cesium copper cadmium sulfide (CsCuCdS2) in I-4m2 was studied in r2SCAN+rVV10, where its calculated band gap equals 1.51 eV.
Within r2SCAN meta-GGA, delta-AlO(OH) in Pmn21 is found to have a formation enthalpy of -2.47 eV atom⁻¹. In the lab, Al2O3(H2O) (boehmite, Cmcm) shows a formation enthalpy of -1974.8 kJ/mol, or -2.5584 eV/atom (298 K).
Within HSE06 hybrid DFT, chalcopyrite CdSiP2 is found to have a volume per atom of 21.2 Å³ per atom.
Within r2SCAN+D4, Cu3I2Cl in Imm2 is found to have a volume per atom of 24.1 Å³ per atom.
K2CdGe2F12 in P-4 (gap: G0W0) was studied in the Bethe-Salpeter equation (on r2SCAN's bands), where its S1 exciton binding energy (BSE) equals 2.276 eV, its first bright exciton energy above S1 equals 282 meV, its energy difference ΔE between the first non-dark singlet state and the lowest singlet state equals 0.000 meV, its total oscillator strength per unit volume of the lowest-energy bright exciton equals 0.12 per nm³, its f_osc (first bright exciton, optimal polarization) equals 0.2 per nm³ and its ΔEST equals 518.5 meV.
Within r2SCAN+rVV10, NaAg2BiF6 in Fm-3m is found to have a theoretical density of 5.81 g/cm³ and an E_coh per atom of 3.43 eV atom⁻¹.
Within r2SCAN meta-GGA, Ni2In-type BaH2 is found to have a formation enthalpy of -0.62 eV atom⁻¹. In the lab, BaH2 (orthorhombic, Pnma) shows a formation enthalpy of -171.5 kJ/mol, or -0.5925 eV/atom (298 K).
Within anisotropic Eliashberg theory in r2SCAN, thiospinel CuZr2S4 is found to have a superconducting transition temperature from anisotropic Eliashberg theory with the r2SCAN functional of 1.4 K.
KC2N2 in Immm was studied in HSE06+D3, where its formation enthalpy equals -0.27 eV atom⁻¹.
Within r2SCAN meta-GGA, BaMg2(AsO4)2 in R-3 is found to have a formation enthalpy of -2.35 eV atom⁻¹.
Within r2SCAN, for one domain at 0 K, barium titanium oxide (Ba3TiO5) in Amm2 is found to have an absolute c-axis piezoelectric strain coefficient d33 of 22.5 pC/N.
Within HSE06 hybrid DFT, AuAlGeSe4 in I-4 is found to have a calculated min. direct gap of 1.99 eV and a calculated energy gap including spin-orbit interaction of 1.89 eV.